Ra2AsI (space group R-3m) (-1% uniaxial strain along [11-20]) was studied in PBEsol (remark: doubtful), where its total (electronic + ionic) dielectric constant equals 14.
Rb4Pd2As3P (space group Pm) was studied in PBEsol (remark: doubtful), where its total (electronic + ionic) dielectric constant equals 12.
Within LDA, AlP (space group P4<sub>2</sub>/mnm) (+3% biaxial strain in the (100) plane, other dimensions held) is found to have a total (electronic + ionic) dielectric constant of 11. Experiment gives unstrained AlP (zincblende, F-43m) a static permittivity of 9.8.
Within PBEsol, CdMg<sub>2</sub>O<sub>4</sub>Zn (space group R3m) is found to have a total (electronic + ionic) dielectric constant of 17.
Within r2SCAN, GeHfN<sub>4</sub>Sn<sub>2</sub> (space group Cm) (+3% uniaxial strain along [010]) is found to have a total (electronic + ionic) dielectric constant of 20.
Ca<sub>3</sub>Ga<sub>2</sub>O<sub>6</sub> (space group I4/mmm) (at 6 GPa) was studied in r2SCAN, where its total (electronic + ionic) dielectric constant equals 25.
F<sub>6</sub>PbSr (space group R-3) was studied in PBEsol (remark: doubtful: the cells may differ in a second way, such as a distortion that only some of them made, so their differences needn't come from the stated change), where its total (electronic + ionic) dielectric constant equals 5.
Within r2SCAN, CCdN<sub>2</sub> (space group R-3m) (+1.5% uniaxial strain along [11-20], other dimensions held) is found to have a total (electronic + ionic) dielectric constant of 12.
Within r2SCAN, Ba2LaTaO6 (space group R-3) (-1% biaxial strain in the (0001) plane) is found to have a total (electronic + ionic) dielectric constant of 49. In the lab, unstrained Ba(La0.5Ta0.5)O3 (alloy) shows a static permittivity of 37 (ceramic, microwave frequency).
MgSSeSr (space group R3m) was studied in r2SCAN, where its total (electronic + ionic) dielectric constant equals 14.
Within PBEsol, CdMgSe<sub>3</sub>Zn (space group Imm2) (remark: doubtful) is found to have a total (electronic + ionic) dielectric constant of 9.
Within PBEsol, Li<sub>2</sub>S<sub>2</sub>Se<sub>2</sub>SnZn (space group C2) is found to have a total (electronic + ionic) dielectric constant of 9.
Br<sub>6</sub>InMgRb (space group P312) (on the lattice of RbCdInBr6) was studied in r2SCAN+D3(BJ)-ATM, where its total (electronic + ionic) dielectric constant equals 6.
Within PBEsol, Mg2STe (space group I-42d) is found to have a total (electronic + ionic) dielectric constant of 8.
Within PBEsol, ordered Mg<sub>0.8</sub>Cd<sub>0.2</sub>O (space group I4/m) is found to have a total (electronic + ionic) dielectric constant of 15.
Within PBEsol, As<sub>2</sub>Ga<sub>7</sub>P<sub>5</sub> (space group R3m) (on the lattice of Al7P5As2) (remark: doubtful) is found to have a total (electronic + ionic) dielectric constant of 14.
Within r2SCAN, AgCs<sub>2</sub>F<sub>6</sub>Na<sub>3</sub> (space group C2) is found to have a total (electronic + ionic) dielectric constant of 7.
Within PBEsol, LiRhS<sub>2</sub> (space group P-3m1) (+1.5% shear strain between [0001] and [1-100]) (remark: doubtful) is found to have a total (electronic + ionic) dielectric constant of 19.
GaH<sub>4</sub>Rb (space group F-43m) was studied in GAM, where its total (electronic + ionic) dielectric constant equals 6.
O<sub>3</sub>SiZn (space group R3c) was studied in PBEsol, where its total (electronic + ionic) dielectric constant equals 24.
CuK<sub>4</sub>O<sub>2</sub>RbTe (space group P4/mmm) was studied in r2SCAN+D4, where its total (electronic + ionic) dielectric constant equals 7.
Within GAM, low-cristobalite GaO<sub>4</sub>P is found to have a total (electronic + ionic) dielectric constant of 5. In the lab, GaO4P (alpha-quartz type, P3121) shows a static permittivity of 6.6 (single crystal, along c, 298 K, unclamped, at 1 kHz).
AsBaBrMg (space group P4/nmm) (-1% biaxial strain in the (110) plane) was studied in PBEsol (remark: doubtful), where its total (electronic + ionic) dielectric constant equals 16.
CsS<sub>2</sub>Sc (space group R-3m) was studied in PBEsol, where its total (electronic + ionic) dielectric constant equals 15.
Within LDA, KScTe<sub>2</sub> (space group P6<sub>3</sub>/mmc) (on the lattice of RbScTe2) (remark: doubtful) is found to have a total (electronic + ionic) dielectric constant of 18.
Within PBEsol, BaO (space group F-43m) is found to have a total (electronic + ionic) dielectric constant of 9. Experimentally, BaO (Fm-3m) has a static permittivity of 34 (298 K).
Within r2SCAN+D4, GaAl3Sb3As (space group Pmm2) (remark: doubtful) is found to have a total (electronic + ionic) dielectric constant of 12.
AgF<sub>8</sub>LaSr<sub>2</sub> (space group I4/mmm) was studied in PBEsol, where its total (electronic + ionic) dielectric constant equals 9.
Ca<sub>2</sub>LaO<sub>6</sub>Ta (space group R-3) was studied in r2SCAN, where its total (electronic + ionic) dielectric constant equals 29. As measured, Ca2LaO6Ta (P21/c) has a static permittivity of 23 (ceramic, at microwave frequency).
Within r2SCAN, CO<sub>3</sub>Sr (space group R3m) (+2% uniaxial strain along [1-100]) is found to have a total (electronic + ionic) dielectric constant of 8. In the lab, unstrained CO3Sr (strontianite, Pnma) shows a static permittivity of 8.85 (at 1 MHz).
Within PBEsol, CdGeK<sub>2</sub>Se<sub>4</sub> (space group I-42m) is found to have a total (electronic + ionic) dielectric constant of 10.
Within PBEsol, Mg2Cd2Zn2SeS5 (space group P1) is found to have a total (electronic + ionic) dielectric constant of 9.